Simulation summary

Compound  Space group  System  Theory  Remark  Result
ZnGeO$_{3}$  R32  in the NiGeO$_{3}$ lattice  rigid-ion Morse (force field)  -  shear modulus (Hill average) 93.07 GPa; Young's modulus (Hill average) 240.7 GPa; elastic constant C11 323.4 GPa; elastic constant C12 139.8 GPa; elastic constant C13 103.0 GPa; elastic constant C33 407.4 GPa
AlAsSiS  P3m1  -1% biaxial strain in the (0001) plane  rMGGAC  -  hole mass (harmonic mean over directions) 0.650 m_e; median energy of the optical transitions 5.738 eV
N$_{2}$O  Pnma  shear strain of +1.12% between the [001] and [100] directions  rev-vdW-DF2  doubtful: the differences between the cells may be largely numerical noise or rounding  mean electron effective mass 1.87 electron masses
CuCNSe  P63mc  -  PBEsol  without LO-TO splitting  highest zone-center phonon frequency 2181 cm⁻¹
barium tin oxide (Ba$_{6}$SnO$_{8}$)  Fm$\bar{3}$m  +3% isotropic strain within the (001) plane  SCAN0  -  computed band gap 3.5 eV
intermetallic Pd$_{6}$CoAl$_{2}$  Fmmm  +2% isotropic strain within the (001) plane  PBEsol  -  density of states within about 0.2 eV of the Fermi level 0.805 states/eV per atom; spin polarisation near the Fermi level -59.05 %; largest spin moment on one atom 1.751 μB; energy relative to the unstrained cell 6.090 meV/atom; mean in-plane stress, positive in tension 3.387 GPa
orthorhombic tridymite (SiO2)  C2221  +2% uniaxial strain along [100], other dimensions held  HSE06  doubtful  hole mass (harmonic mean over directions) 2.224 m_e
yttrium tin silicide (Y$_{2}$Sn$_{3}$Si$_{2}$)  C2/m  -  PET-OMat-S (machine-learned potential)  -  bulk modulus 57 GPa